Calculated properties

r²SCAN predicts that TaV4Si3 in I4/mcm has a theoretical density of 7.136 g/cc, a ⟨d$_{NN}$⟩ of 2.459 Å, a cell parameter a of 9.460 Å, a c-axis length of 4.878 Å and a mean Ta-site bond distance (CN = 6) of 2.558 Å.